DFT results

Calculations on ordered Cd₀.₅Zn₀.₅O (space group P4̄m2) with PBE yield a compression modulus of 109 GPa.

With LDA (VWN), we obtain for the rock-salt titanium mononitride (001) surface (10.6 Å film) a mean density of states in a window of roughly ±0.2 eV centred on EF of 0.439 states/eV per atom.

With HSE06@PBE, we obtain for Na₂Be₃S₄ (space group P6̄m2) a calculated maximum bandgap in the neighbourhood of the Fermi energy of 3.439 eV and a calculated energy of the lowest unoccupied state relative to the highest occupied state of 3.439 eV.

With PBEsol, we obtain for a neutral Si-on-V antisite in ScVSi2S2 (space group P4mm) (24-atom cell, from the pure elements) (remark: doubtful: it includes the strain energy of another functional's geometry) an E_f of 2.19 eV.

Calculations on CrB-type YGe (space group Cmcm) with PBEsol yield a formation energy from the elements of -0.96 eV/atom.

With LDA, we obtain for the (100) surface of Mn2Sb (space group P4/nmm) (3.9 Å film) (remark: not the ground state) a total magnetic moment per atom of 2.22 μ_B/atom.

Calculations on a neutral O vacancy (next to 5 Mg and 1 Zn) in Mg2ZnO3 (space group P21/m) (24-atom cell, from the pure elements) with SevenNet-0 (machine-learned potential) yield an E_f of 6.41 eV.

With PET-OMat-S (machine-learned potential), we obtain for a neutral Sb-on-Te antisite (site 3 of 6) in Bi3SbTe6 (space group P1) (30-atom cell, from the pure elements) (remark: doubtful: it includes the strain energy of another functional's geometry) an E_f of 0.67 eV.

Calculations on the (0001) surface of ilmenite-type LiNbO3 (space group R-3) (9.5 Å film) with PBEsol yield an average nearest-neighbour interatomic distance of 1.915 Å, a film thickness t from the outermost nuclear positions of 7.692 Å and a minimum atomic pair distance r_min of 1.880 Å.

Calculations on CdBrCl (space group Pmm2) with GW (G0W0@LDA) yield a calculated bandgap of 4.33 eV.

Calculations on Se substituting for P in Al2PAs (space group R3m) (1 in 7) with PBEsol yield a calculated maximum bandgap in the neighbourhood of the Fermi energy of 1.259 eV and a calculated energy of the lowest unoccupied state relative to the highest occupied state of 0.000 eV.

With r²SCAN+D3(BJ), we obtain for the (001) surface of In (space group I4/mmm) (13.6 Å film) (remark: doubtful) a WF of 4.13 eV. Experimentally, In (tetragonal, In type, I4/mmm) has a work function of 4.08 eV.